{"formula": "ErPtBi", "sg": "F-43m", "case": "+2% biaxial strain in the (001) plane", "xc": "LDA+U+SOC", "net magnetization [μB per atom]": 0.9}
{"formula": "Co2MnSb", "sg": "Fm-3m", "case": "lattice parameters set to Co2MnGa values", "xc": "WC", "net magnetization [μB per atom]": 1.3}
{"formula": "BaMn2As2O", "sg": "P4/mmm", "xc": "AM05+U+SOC", "net magnetization [μB per atom]": 0.0}
{"formula": "α-oxygen (O)", "case": "under 1.5 GPa pressure", "xc": "LDA", "net magnetization [μB per atom]": 1.0}
{"formula": "CoPtNi", "sg": "Imm2", "xc": "HSE06", "net magnetization [μB per atom]": 1.1}
{"formula": "strontium iron niobate", "sg": "Fm-3m", "xc": "r2SCAN+SOC", "remark": "not the ground state", "net magnetization [μB per atom]": 0.5}
{"formula": "RhAg2", "sg": "I4/mmm", "xc": "vdW-DF2", "net magnetization [μB per atom]": 0.2}
{"formula": "CsLiMnTe2", "sg": "I-4m2", "xc": "r2SCAN+rVV10", "remark": "not the ground state", "net magnetization [μB per atom]": 1.0}
{"formula": "GdScCu2O2Te2", "sg": "P4mm", "xc": "r²SCAN", "net magnetization [μB per atom]": 0.9}
{"formula": "BaInFeF6", "sg": "P3m1", "xc": "r2SCAN-L", "net magnetization [μB per atom]": 0.6}
{"formula": "Ti3AuN", "sg": "Pm-3m", "case": "+3% biaxial strain in the (001) plane", "xc": "r²SCAN", "net magnetization [μB per atom]": 0.2}
{"formula": "VClBr3", "sg": "Pmn21", "xc": "SCAN+rVV10", "net magnetization [μB per atom]": 0.2}
{"formula": "AlB2-type chromium diboride", "sg": "P6/mmm", "case": "[1-100]–[11-20] shear strain: +1.5%", "xc": "GGA-PBEsol", "net magnetization [μB per atom]": 0.2}
{"formula": "Sr2MnSnO6", "sg": "I4/m", "case": "+1.2% (001) biaxial strain", "xc": "DD-r2SCANH", "net magnetization [μB per atom]": 0.3}
{"formula": "MnFe2Co3", "sg": "P4/mmm", "case": "-2.4% (110) biaxial strain", "xc": "HSE06", "net magnetization [μB per atom]": 2.4}
{"formula": "Cu2MnSiSe4", "sg": "I-42m", "case": "+1.6% equibiaxial strain in (001), other strain components zero", "xc": "GGA-PBEsol", "net magnetization [μB per atom]": 0.6}